## gas-phase ion-pair formation e⁻ + IrCp(C2H4)(CO) → IrCp(CO)⁻ + C2H4⁺ + e⁻
ωB97M-V//ωB97X-D3(BJ) results
remark: not checked against measurements
thermochemical reaction threshold ΔE(0 K): 11.29 eV

## rutile TiO₂ with 1 Ti replaced by Sn in a supercell of 8 formula units, coherent (101) epilayer on SnO₂ substrate, SG P1, ideal rutile crystal axes, single domain, 0 K, const. strain
r2SCAN+rVV10 with PBEsol's Born charges and ε∞ results
remark: this method missed its lab check; for one orientation of the dopants; the cell is polar, so this may be a frozen ferroelectric's response; undoped rutile TiO2 comes out much too soft
average total (electronic + ionic) dielectric constant: 103
static relative permittivity along the film normal: 116
static dielectric constant ε_0 in the a direction: 90.2
static dielectric constant along b: 85.7
c-axis static dielectric constant: 133

## surface dissociation step SiFI* + * → SiF* + I* on Co/Si-terminated CoSi(100)
RPBE//rev-vdW-DF2 results
remark: not checked against measurements
reaction energy with each species adsorbed separately: 0.19 eV

## rearranged F-containing amorphous HfO₂ after replacement of 2.5 O/nm² with 2 F each, simulation cell with a 1.20 nm² cross-section parallel to the surface
HSE06//r2SCAN+rVV10 results
remark: a rebuilt layer, which a real surface needn't reach; one patch of a glass that a learned potential made; the slab may be too thin
valence band maximum of the slab's upper half relative to vacuum: -9.69 eV
conduction band minimum of the slab's upper half relative to vacuum: -3.27 eV

## amorphous SiO₂ with 4.1 OH per 100 Å² of surface, reaction O-[C4H12NSi]* + Hf(NMe2)4 → O-Hf(NMe2)3* + [C4H12NSi]NMe2 (Hf(NMe2)4 = tetrakis(dimethylamido)hafnium) at a full inhibitor layer of bis(dimethylamino)dimethylsilane (bound by SiMe2(NMe2)2 + H* → SiC4H12N* + C2H7N; 2.1 per nm²), less one molecule per cell,, cell footprint 1.45 nm²
r2SCAN+rVV10 results
remark: one patch of a glass that a learned potential made; the reference layer relaxed to a lower form; the slab has a lower form
Bader net atomic charge of the reacting O at the saddle point: -1.68 e
Bader net atomic charge of the reacting Si at the saddle point: 3.06 e
Bader net atomic charge of the reacting Hf at the saddle point: 2.42 e
Bader net atomic charge of the reacting N at the saddle point: -1.27 e

## the aqueous cleavage of the Si-N bond of SiF3-NHSiH3 (a cluster model of silicon nitride) by acid hydrolysis with H3O⁺, 3 further explicit waters, etchant at 1 mol/L, associative path
PBE0-D3(BJ)/SMD//B3LYP-D4 results
remark: this method missed its lab check; the change with temperature is unreliable; probably too high, as the hydronium must stay beside the bond; ωB97M-V's Si-N barriers are far below those from measured etch rates
common logarithm of the transition-state theory (TST) rate per bond per second in 1 molar etchant at 80 °C: 3.1
common logarithm of the transition-state theory (TST) rate per bond per second in 1 molar etchant at 160 °C: 3.0

## (Lu, Nb) co-doped monoclinic ZrO₂ (P21/c) with 12.5% Lu and 12.5% Nb on the cation sites, unstressed, disorder represented by a single Zr₂₄Lu₄Nb₄O₆₄ quasirandom cell
r2SCAN+rVV10 results
effective coordination number around Lu: 6.7
mean bond distance of Lu to its bonded neighbours: 2.217 Å
effective coordination number around Zr: 6.7
mean bond distance of Zr to its bonded neighbours: 2.141 Å
effective coordination number around Nb: 6.4
mean bond distance of Nb to its bonded neighbours: 2.042 Å

## Dy2O3 [Ia-3], As on O's site
r2SCAN with HSE06 band edges results
remark: the host's gap may be too narrow; this method missed its lab check; 4f levels left out
(-/+) thermodynamic transition level above the valence band edge: 3.41 eV
(-/+) thermodynamic transition level below the conduction band edge: 2.04 eV

## gas-phase dissociative ionization e⁻ + CH2tBu → Me2C=CH2⁺ + CH3 + 2 e⁻, parent molecule: neopentyl radical
CCSD(T)//ωB97X-D3(BJ) results
remark: not checked against measurements
thermochemical reaction threshold ΔE(0 K): 10.02 eV

## Ti-site V in amorphous Ti₄₂C₁₇N₄₁, average over sites
DFT (r2SCAN) results
remark: not checked against measurements; a learned potential made the glass; sites were chosen for an easy hop of the host's atom
binding energy with an adjacent titanium vacancy, positive when binding is favorable: 0.08 eV
migration barrier into a neighboring Ti vacancy: 1.53 eV
ΔQ relative to Ti self-diffusion (ΔE_m − E_b, vacancy mechanism, E_b > 0 for attraction): 0.05 eV

## aluminium nitride, substitutional As on the N site, uncharged
DFT (PBEsol) results
smallest eigenvalue of the on-site force-constant matrix of As: 20.6 eV/Å²
on-site force constant of As along the intermediate principal axis: 21.4 eV/Å²
on-site force constant of As along the stiffest direction: 21.4 eV/Å²

## SiH adsorbed on tetragonal MoSi₂(110) with mixed Mo/Si termination
RPBE//rev-vdW-DF2 results
remark: the same calculation in rev-vdW-DF2 missed its lab check
formation energy relative to SiH₄(g) and H₂(g): -0.41 eV